DFT results

Task: estimate the r2SCAN result for the (0001) surface of MnNi3 (P63/mmc) (6.1 Å film).
Answer: highest spin moment of any atom 3.935 Bohr magnetons

Q: What does TM give for NiCu₅Se₈ (F-43m, No. 216) (remark: doubtful: it includes the strain energy of another functional's geometry)?
A: The enthalpy of formation is -0.01 eV/atom.

Q: What does r2SCAN give for Li substituting for Hg in Ag2HgSiSe2Te2 (C2) (1 in 4)?
A: The lattice parameter along the a axis is 13.55 Å, the unit-cell parameter b is 6.076 Å, the lattice constant c is 6.067 Å, the ⟨dNN⟩ (dopant site, 4-fold coordination) is 2.689 Å and the relative change in mean atomic volume is -0.863 %.

Task: estimate the PBEsol result for a Zn dopant on a Cu site (Zn_Cu) in CuCoTi (P4/nmm, No. 129) (1 in 8) (remark: doubtful: the run may have ended in a false, metastable or unconverged electronic or spin state).
Answer: spin polarization near the Fermi level -18.41 % and total magnetic moment per cell 2.166 Bohr magnetons

Q: What does HISS give for the (11-20) facet of ordered Sn₀.₂₅Ge₀.₇₅ (R-3, No. 148) (10.3 Å film)?
A: The theoretical VBM–CBM gap is 0.00 eV.

Q: What does PBEsol give for a neutral Ti interstitial in Ti4C2AsP (P-6m2) (32-atom cell, from the pure elements)?
A: The formation energy is 3.40 eV.

Task: estimate the PBEsol+DMFT result for V2NAs (P63/mmc).
Answer: theoretical VBM–CBM gap 0.00 eV

Task: estimate the r2SCAN result for the (10-11) surface of Ta5Nb2Co6 (R-3m) (12.6 Å film).
Answer: specific surface energy 3.15 J/m^2

Q: What does PBEsol give for a neutral P-on-Ga antisite (site 3 of 4) in Ga4Al4N7P (Cm) (32-atom cell, from the pure elements)?
A: The formation energy is 3.03 eV.

Task: estimate the PBEsol+DMFT result for CrCo2Ge (Cmmm).
Answer: theoretical VBM–CBM gap 0.00 eV

In experiments on TaLiO3 (R3c), the band gap is 4.7 eV.
Task: estimate the HSE06 result for ferroelectric TaLiO₃ (R3c, No. 161).
Answer: theoretical largest spacing between adjacent energy levels near the Fermi level 5.413 eV and theoretical occupied-unoccupied gap 5.413 eV

Q: What does HSE06 give for the (001) facet of In₃Pt₂Y₂ (C2/m, No. 12) (6.8 Å film)?
A: The theoretical VBM–CBM gap is 0.00 eV.

Task: estimate the SCAN+rVV10 result for Co₃Re₂CuSi₃ (Amm2, No. 38).
Answer: theoretical VBM–CBM gap 0.00 eV

Task: estimate the PET-OMat-S (machine-learned potential) result for Al5NP3As (Imm2).
Answer: atomic volume 18.7 Å³/atom

Q: What does PET-OMat-S (machine-learned potential) give for the (110) facet of GaAuSr₄ (P4/mmm, No. 123) (10.9 Å film)?
A: The specific surface energy is 0.34 J/m^2.

Q: What does HSE06 give for a S dopant on an O site (S_O) (next to 2 Ir) in pyrochlore Ir₂Y₂O₇ (1 in 28)?
A: The density of electronic states g(E) within roughly 0.4 eV on either side of the Fermi level is 0.320 states/eV per atom.

Task: estimate the r2SCAN result for a Cr dopant on a vanadium site (Cr_V) in VTa₂Si₂ (P4/mbm, No. 127) (1 in 6) (remark: doubtful: the cells may be in different spin or electronic states, so their differences needn't come from the stated change).
Answer: density of electronic states g(E) within roughly 0.4 eV on either side of the Fermi level 0.479 states/eV per atom and total magnetic moment per cell 6.24 Bohr magnetons

Q: What does PBEsol give for the (001) surface of SmOF (Pnma) (10.2 Å film)?
A: The highest spin moment of any atom is 4.944 Bohr magnetons.

Q: What does SOGGA give for the (10-10) facet of Sn₂Ga₃NiY₃ (P-62m, No. 189) (6.2 Å film) (remark: doubtful: it includes the strain energy of another functional's geometry)?
A: The specific surface energy is 1.08 J/m^2.

Task: estimate the PBEsol result for Fe5Co6Al (Immm).
Answer: longitudinal sound velocity vl (polycrystalline) 6.526 km/s, polycrystalline shear wave velocity 3.585 km/s and θD from the mean sound velocity 534.2 K

Task: estimate the DD-r2SCANH result for MnMgRb₂F₆ (P4/mmm, No. 123) (remark: not the ground state).
Answer: theoretical largest spacing between adjacent energy levels near the Fermi level 8.490 eV, theoretical occupied-unoccupied gap 8.490 eV and highest spin moment of any atom 4.493 Bohr magnetons

Task: estimate the PET-MAD-S 1.6 (machine-learned potential) result for neutral antisite Au on the Al sublattice (Au_Al) in AlAu₄ScMg₂ (R-3m, No. 166) (32-atom cell, from the pure elements).
Answer: formation energy 0.32 eV

Task: estimate the PET-MAD-S 1.6 (machine-learned potential) result for CuAu5Sn4 (I4).
Answer: Voigt–Reuss–Hill shear modulus 11.16 GPa, modulus of elasticity (Hill average) 32.02 GPa, elastic stiffness coefficient c11 95.19 GPa, elastic stiffness coefficient c12 77.11 GPa, elastic stiffness coefficient c13 73.53 GPa and elastic stiffness coefficient c33 102.0 GPa

Q: What does AM05 give for Sc2AlSi2 (P4/mbm)?
A: The density of electronic states g(E) within roughly 0.4 eV on either side of the Fermi level is 0.384 states/eV per atom.